Calculated properties

| crystal | space group | case | theory | remark | result |
|---|---|---|---|---|---|
| gas-phase reaction AlH → Al + H | - | - | PBE0-D3(BJ) | - | r(Al-H), leaving ligand, reactant geometry 1.665 Å; total Wiberg-Mayer bond index to the leaving ligand 0.94; relaxed force constant of the dissociating bond 153 N/m; Σq_Bader over the atoms of the leaving ligand, reactant state -0.78 e; bond snapping energy (electronic, unrelaxed fragments) 289 kJ/mol |
| aqueous conversion of [NbO(H2PO4)(OH)2(H2O)2] (distorted octahedral, singlet, ligand bound by 1 phosphoryl O, protonated at phosphoryl O ×2) to [NbO(H2PO4)(OH)2(H2O)] (octahedral, singlet, ligand bound by 2 phosphoryl O, protonated at phosphoryl O ×2) | - | balanced by liquid water; ligand, in any protonation state: phosphate | LC-ωPBE-D3(BJ)/SMD//B3LYP-D4 with no outer waters | not checked against measurements | ΔG° at 25 °C 12.3 kJ/mol |
| gas-phase reactant complex for MoO2Br2 + B(OH)(OSiH3)2 → MoO(OB(OSiH3)2)(OH)Br2 | - | singlet; second reactant: a molecular model of boron's hydroxyl; surface modeled: silica | PW6B95-D3(BJ)//ωB97X-D3(BJ) | not checked against measurements | ΔH_298 with respect to the isolated reactants -28.8 kJ/mol |
| bixbyite (Ia-3) In2O3 with a hydroxylated (111) face carrying bridging OH at an areal density of 3.4 nm⁻² | - | C atom (in C2H5S; bonded to 2 H, C and S) of reacted EtSH (split into C2H5S (on In) and H (on O)), coverage 0.56 per nm² | PBEsol ΔSCF on r2SCAN+rVV10 geometries | its lab check passed, but had no case like this; other products may be lower | C 1s core-electron binding energy (CEBE) from the adsorbate-free substrate's vacuum level on a scale anchored to one measured line 289.54 eV |
| Ni3Si | Pm-3m, cubic | Ni_{i} | PBEsol + defect scattering theory | not checked against measurements; may not be converged with the cell's size; a host atom left its site as it relaxed; another form has nearly the same energy | residual resistivity per atomic percent in the dilute limit 50.9 μΩ cm per at.% |
| Cu | Fm-3m, cubic | vacancy-trapped nitrogen, N next to 5 Cu | r²SCAN | rough, from a coarse k-mesh | defect relaxation volume 3.9 Å³ |
| gas-phase oxidative-addition pathway from RhCl(CO) + H2O to RhH(OH)Cl(CO) | - | - | ωB97M-V//ωB97X-D3(BJ) | this method missed its lab check on activation energies | enthalpy of activation at 298 K (triplet pathway, from separated reactants) 157.7 kJ/mol |
| oxygen-deficient wurtzite ZnO (4.17% of O sites vacant, no charge compensation) | - | stress-free, Zn48O46 cell, uniform polarization reversal through the layered hexagonal structure | LDA | the same calculation in r2SCAN+rVV10 missed its lab check; real films switch at far lower fields | intrinsic coercive field from the maximum slope of the switching path, forward 20.4 MV/cm; backward intrinsic coercive field (maximum-slope estimate from the switching path) 20.7 MV/cm |
| gas-phase reaction Ti(NEtMe)4 + NH3 → Ti(NH2)(NEtMe)3 + HNEtMe | - | - | ωB97M(2)//PBE0-D3(BJ) | not checked against measurements; the barrier from the reactants' complex may be much higher | ΔH^‡ at 298 K for one step, referenced to isolated reactants 48.7 kJ/mol |
| hcp Ru(0001) / 11 atomic planes of Ta-terminated WC-type TaN(0001) / hcp Ru(0001) junction | - | listed from the bottom up, matched at 16:13:16 surface cells, strained by up to 1.4%, each crystal's close-packed rows turned from the last one's by 14° then 14° | r²SCAN | an idealized interface | interlayer gap between the TaN and the upper Ru 2.30 Å; closest N-Ru approach between the TaN and the upper Ru 3.76 Å; closest Ta-Ru approach between the TaN and the upper Ru 2.50 Å |
| vacuum-separated ZrO2 (-111) slab containing 6 cation layers and constructed from the monoclinic structure (space group P21/c) | - | bare, doped with 2 Gd for Zr and 1 O vacancy per 44 Å² cell, dopants in the outermost cation layer | r2SCAN+rVV10 | not checked against measurements | mean effective coordination number (ECoN) of Gd 5.45; mean Gd bond distance 2.275 Å; average Bader charge on the gadolinium atoms 2.11 e; Gd–Gd nearest-neighbour separation 3.54 Å; distance from the O vacancy to the nearest Gd atom 2.13 Å; bond-vector change averaged over bonds far from the dopants 0.00 Å |
| gas-phase dipolar dissociation e⁻ + Bi(NH2) → Bi⁺ + NH2⁻ + e⁻ | - | - | CCSD(T)//ωB97X-D3(BJ) | not checked against measurements; an atom's spin-orbit lowering may be too small | thermochemical threshold at 0 K 8.51 eV |
| Si3N4 | - | recoiling N atom, β-Si3N4 structure, off the threefold axes, bonded to 3 Si, 182-atom cell at 0 K, kicked along [-0.28 -0.4 0.68 1], 27° from pointing at a bonded neighbour, on a line that passes 0.5 Å from the N atom 2.8 Å ahead, one trajectory after a recoil of 27.1 eV | r²SCAN | not checked against measurements | stored energy of the relaxed damage 10.11 eV |
| non-crystalline InGaZnO4 carrying 6.9 OH per nm² of surface | - | surface O atom (bonded to 2 H and In; donating an H bond to Cl, donating an H bond to O; 0.3 Å above the adsorbate-free surface's top heavy atom) beside intact adsorbed HfCl4, coverage 0.86 per nm² | r2SCAN ΔSCF on r2SCAN+rVV10 geometries | its lab check passed, but had no case like this; one small patch, and a learned potential made the glass; the surface is metastable, as it has a lower form; a bond of the surface opens | O 1s core-electron binding energy (CEBE) from the adsorbate-free substrate's vacuum level on a scale anchored to one measured line 537.77 eV; XPS chemical shift of O 1s from the substrate component 3.22 eV; O 1s XPS shift due to initial-state effects, measured from the substrate's own peak 1.48 eV; core-hole screening contribution to the O 1s BE shift relative to the substrate signal 1.74 eV |
| Si(110), with one H on each top Si atom | - | band of the Si-H stretch of SiH bonded to three Si (4 modes per cell) at the reacting site after the step Si-H* + MoO2Cl2 → Si-MoO2Cl* + HCl, 1.3 nm² cell | PBEsol | the product may have lower forms | mean internuclear distance r of the bonds taking part in the stretch 1.506 Å |
| gas-phase dissociative electron attachment e⁻ + InMe2(NHMe) → InMe(NHMe) + CH3⁻ | - | - | B2GP-PLYP-D3(BJ)//ωB97X-D3(BJ) | not checked against measurements | thermochemical threshold at 0 K 2.69 eV |
| a 5-atom Pd cluster on W(110) | - | unreacted with the surface | RPBE | the same calculation in r2SCAN+rVV10 missed its lab check | energy of the heaped or upright form less the flat-lying form 1.85 eV |
| B4 ZnO | - | V_{Zn}-Cu_{Zn}, in its lowest form at each charge | HSE06 | not checked against measurements | variation in defect formation energy with Fermi level at the top of the valence band, charge state -1, isotropic volume change of -1.5% -3 meV; variation in defect formation energy with Fermi level at the top of the valence band, charge state -1, isotropic volume change of +1.5% -15 meV; change in defect formation energy at -2% biaxial strain in the (001) plane for charge state -1, with the Fermi level at the VBM -60 meV; change in defect formation energy at +2% biaxial strain in the (001) plane for charge state -1, with the Fermi level at the VBM -59 meV; change in defect formation energy at -1% strain under uniaxial stress along [100] for charge state -1, most favorable orientation, Fermi level at the VBM -33 meV; change in defect formation energy at +1% strain under uniaxial stress along [100] for charge state -1, most favorable orientation, Fermi level at the VBM -29 meV |
| reaction Ti(CH3)2(Cp)* → Ti(CH3)(Cp)* + CH3* on Al-terminated Al3Ti(110) | - | - | harmonic transition-state theory on r2SCAN+rVV10//rev-vdW-DF2 | the same calculation in rev-vdW-DF2 missed its lab check on barriers; may include the slab's own magnetism | log10 of the forward rate constant in s⁻¹ at 200 °C 11.7; log10 of the forward rate constant in s⁻¹ at 300 °C 11.9; log10 of the forward rate constant in s⁻¹ at 400 °C 12.1; log10 of the reverse rate constant in s⁻¹ at 300 °C, per site at unit coverages 11.4 |
| dissociative electron attachment to gas-phase RhClBr2 yielding RhBr2⁻ + Cl | - | - | PBE0-D3(BJ)//ωB97X-D3(BJ) | not checked against measurements; a ground state's spin is unsure | thermochemical threshold at 0 K -1.16 eV |
| the sublimation Ga2(C2H4S2)2(Me)2(s) → Ga2(C2H4S2)2(Me)2(g) (C2H4S2 has SMILES [S-]CC[S-]) | - | molecular crystal, space group P-1, 1 formula unit per primitive cell | rev-vdW-DF2 | this method missed its lab check on differences between like compounds; a free molecule has an imaginary mode; this functional's sublimation energies depend on the pseudopotentials | vibrationless sublimation energy Δ_subE at 0 K 137.4 kJ/mol; subl. enthalpy (298 K) 130.6 kJ/mol; intermolecular cohesive energy (molecules fixed in their crystal conformation) 139.0 kJ/mol; ΔE_relax (isolated molecule, crystal geometry → optimized geometry) -1.6 kJ/mol |
| gaseous SnCl2(OtBu)⁻ | - | singlet, anion of: (tert-butoxo)dichlorotin | ωB97X-D3(BJ) | - | q_Hirshfeld(Sn) 0.23 e; Hirshfeld charge on each Cl atom -0.39 e; OtBu Hirshfeld charge -0.46 e |
| elementary step BH2F* + * → BHF* + H* on Rh(111) | - | - | RPBE//rev-vdW-DF2 | not checked against measurements | surface reaction energy ΔE, each adsorbate in its own cell -0.78 eV |
| gas-phase ligand-exchange reaction PtCl2(CO)2 + SiH2I2 → PtClI(CO)2 + SiH2ClI | - | - | transition-state theory with Eckart tunneling on ωB97M-V//ωB97X-D3(BJ) | not checked against measurements | decadic logarithm of the fraction of reactive collisions in the infinite-pressure limit at 100 °C -16.1; decadic logarithm of the fraction of reactive collisions in the infinite-pressure limit at 200 °C -13.9; decadic logarithm of the fraction of reactive collisions in the infinite-pressure limit at 300 °C -12.5; decadic logarithm of the fraction of reactive collisions in the infinite-pressure limit at 400 °C -11.5 |